DFT results

compound, space group, case, functional, remark, result
BaSrTi2O6, P4mm, +2.4% uniaxial strain along [100], DFT (PBE), -, lowest zone-centre optic mode frequency (negative when imaginary) -221.3 cm⁻¹
Hf2ZrO6, #164, at p = 10 GPa, HSE06@PBE, -, computed lowest direct bandgap 5.747 eV
chalcopyrite magnesium silicon phosphide, -, under biaxial strain of +3% in the (001) plane, DFT (PBE), -, harmonic average of the effective mass of holes over crystal directions 0.333 m_e; strain energy E_s 8.618 meV/atom; half-trace of the in-plane stress tensor (compression negative) 2.135 GPa
In2PAs, #115, at p = 1 GPa, PET-OMAD-S (machine-learned potential), -, mean atomic volume 26.4 A^3/atom
cubic perovskite rubidium zinc fluoride, -, -, DFT (PBEsol), -, conduction-band effective mass 0.42 m_e
Pb3HfTi2O9, #35, -, PBE+U, doubtful, conduction-band effective mass 1.00 m_e
Ba2LaVO6, #12, -, SevenNet-0 (machine-learned potential), -, incompressibility 120 GPa
BaSr2Zr3O9, P4/mmm, -, DFT (PBEsol), -, lowest zone-centre optic mode frequency (negative when imaginary) -64.17 cm⁻¹
Zn2SSe, #8, under +3.6% shear between [001] and [010], DFT-LDA, -, harmonic average of the effective mass of holes over crystal directions 0.364 m_e; strain energy E_s 2.249 meV/atom; shear component of the stress tensor 0.976 GPa
Th2CeO6, #71, "ε_[001] = -1.6%, uniaxial", r²SCAN+D4, doubtful, harmonic average of the effective mass of holes over crystal directions 1.286 m_e
B2 LaZn, -, "(111) in-plane biaxial strain of -3%, no out-of-plane cell relaxation", PET-OMAD-S (machine-learned potential), -, lowest zone-centre optic mode frequency (negative when imaginary) 124.0 cm⁻¹
TaNb4N5, #187, -, PW91, -, density of states within about 0.2 eV of the Fermi energy 0.094 states/eV per atom
IrPdSi2, #26, -, MACE-MPA-0 (machine-learned potential), -, incompressibility 170 GPa
ZnInAlO4, #74, -, DFT (PBEsol), doubtful, harmonic average of the effective mass of holes over crystal directions 1.381 m_e
Hf3V2N5, #71, -, DFT (PBE), doubtful, electron spin polarization in an energy window around E_F 21.08 %; max. atomic spin moment m_s 0.422 Bohr magnetons
Tl2Ga2Se3Te, #156, "ε_[11-20] = -1.2%, uniaxial", PET-MAD-S 1.6+D3(BJ) (machine-learned potential), -, "strain energy E_s 0.708 meV/atom; uniaxial stress (+ tensile, − compressive) -0.667 GPa"